{"compound": "dissociation of adsorbed AlH(CH3)2 into adsorbed Al(CH3)2 and H on CO-precovered Al/Ni-terminated NiAl(110) (8.5 CO/nm²)", "system": "lateral cell area: 0.94 nm²", "method": "harmonic transition-state theory on r2SCAN+rVV10//rev-vdW-DF2", "remark": "the same calculation in rev-vdW-DF2 missed its lab check on clean surfaces' barriers; any barrier to entering the layer is left out", "log₁₀ of the reaction probability per gas-surface collision at 300 °C, without blocking by the layer": -0.3}
{"compound": "BH3* → BH2* + H* on Mo(110) already carrying 5.3 × 10¹⁴ Cl adatoms/cm²", "system": "lateral cell area: 1.12 nm²", "method": "harmonic transition-state theory on r2SCAN+rVV10//rev-vdW-DF2", "remark": "the same calculation in rev-vdW-DF2 missed its lab check on clean surfaces' barriers; any barrier to entering the layer is left out", "log₁₀ of the reaction probability per gas-surface collision at 300 °C, without blocking by the layer": 0.0}
{"compound": "the reaction Ru(acac)2(CO)2* → Ru(acac)(CO)2* + acac* on Ru(0001) precovered with 1.9 acac per nm²", "system": "1.59 nm² cell, acac: acetylacetonate", "method": "harmonic transition-state theory on rev-vdW-DF2", "remark": "this method missed its lab check on clean surfaces' barriers; a lower path may have been missed; any barrier to entering the layer is left out; DFT didn't follow the whole path; may be too fast, as any rise to the separated fragments isn't counted", "log₁₀ of the reaction probability per gas-surface collision at 300 °C, without blocking by the layer": 0.0}
{"compound": "formation of 2 NH2* from N2H4* on Ir(111) at a precoverage of 3.9 NH nm⁻²", "system": "lateral cell area: 1.03 nm²", "method": "harmonic transition-state theory on rev-vdW-DF2", "remark": "this method missed its lab check on clean surfaces' barriers; the layer has a lower arrangement that the search missed; the search may have missed a lower arrangement of the layer; any barrier to entering the layer is left out", "log₁₀ of the reaction probability per gas-surface collision at 300 °C, without blocking by the layer": 0.0}
{"compound": "reaction Rh(acac)(cod)* → Rh(cyclo[CH2CH2CHCHCH2CHCHCH])(acac)* + H* on Rh(111) precovered with 3.8 NH per nm²", "system": "1.57 nm² cell, acac: acetylacetonate, cod: 1,5-cyclooctadiene", "method": "harmonic transition-state theory on rev-vdW-DF2", "remark": "this method missed its lab check on clean surfaces' barriers; any barrier to entering the layer is left out; may be too fast, as any rise to the separated fragments isn't counted", "log₁₀ of the reaction probability per gas-surface collision at 300 °C, without blocking by the layer": 0.0}
{"compound": "formation of SiH3* and H* from SiH4* on the Co/Si-terminated CoSi(100) slab with Co preadsorbed at an areal density of 20.5 nm⁻²", "system": "lateral cell area: 1.17 nm²", "method": "harmonic transition-state theory on rev-vdW-DF2", "remark": "this method missed its lab check on clean surfaces' barriers; the barrier may be too low, as DFT didn't follow the whole path", "log10 of the reactive sticking coefficient at 300 °C": 0.0}
{"compound": "scission of SiFI3* into SiI3* and F* on the (011) face of PtSi terminated by Si (axes b < a < c)", "method": "harmonic transition-state theory on RPBE//rev-vdW-DF2", "remark": "the path may rise further; only an estimate, as no saddle converged; further bonds break past the saddle", "log10 of the reactive sticking coefficient at 300 °C": -10.4}
{"compound": "surface reaction SiI3OH(a) → SiI2OH(a) + I(a) on the Si termination of hexagonal MoSi2(10-11)", "method": "harmonic transition-state theory on RPBE//rev-vdW-DF2", "log10 of the reactive sticking coefficient at 300 °C": -15.7}
{"compound": "reaction Ni(tmeda)Cl2* → Ni(CH3N(CH2)CH2CH2N(CH3)CH3)Cl2* + H* on Ni/Si-terminated NiSi(111) precovered with 2.6 Si per nm²", "system": "1.54 nm² cell, tmeda: tetramethylethylenediamine", "method": "harmonic transition-state theory on r2SCAN+rVV10//rev-vdW-DF2", "remark": "the same calculation in rev-vdW-DF2 missed its lab check on clean surfaces' barriers; may be too fast, as any rise to the separated fragments isn't counted; may be bound too weakly, as this method favours another spin", "log10 of the reactive sticking coefficient at 300 °C": -8.5}
{"compound": "bond cleavage in SiH2Cl2* giving SiHCl2* + H* on Si-terminated C54-TiSi2(111) after preadsorption of 10.3 Cl atoms nm⁻²", "system": "lateral cell area: 1.36 nm²", "method": "harmonic transition-state theory on r2SCAN+rVV10//rev-vdW-DF2", "remark": "the same calculation in rev-vdW-DF2 missed its lab check on clean surfaces' barriers; the layer has a lower arrangement that the search missed; the surface itself rearranges; counts from the reactant's rearranged layer; the top may be too high, as its layer is in a higher form than the reactant's; may include a further rebuilding of the surface", "log₁₀ of the reaction probability per gas-surface collision at 300 °C, without blocking by the layer": -15.2}
{"compound": "the reaction Al(EtCp)I2* → AlI2* + (EtCp)* on Al/Co-terminated CoAl(110)", "method": "harmonic transition-state theory on optB88-vdW//rev-vdW-DF2", "remark": "the same calculation in rev-vdW-DF2 missed its lab check on barriers; the program warned about an electronic state; the barrier may be far too high, as the path may not begin at the reactant's lowest pose", "log10 of the reactive sticking coefficient at 300 °C": 0.0}
{"compound": "reaction Cu(dmap)2* → Cu(dmap)* + dmap* on Al-terminated θ-CuAl2(001) precovered with 1.6 dmap per nm²", "system": "1.83 nm² cell, dmap: 1-dimethylamino-2-propoxide", "method": "harmonic transition-state theory on rev-vdW-DF2", "remark": "this method missed its lab check on clean surfaces' barriers; the surface itself rearranges; the layer rearranges into a higher form than its reference, and a lower one may exist; the barrier may be far too high, as the top wasn't joined to the reactant; no saddle, as the path falls straight to the products; may be too fast, as any rise to the separated fragments isn't counted", "log₁₀ of the reaction probability per gas-surface collision at 300 °C, without blocking by the layer": 0.0}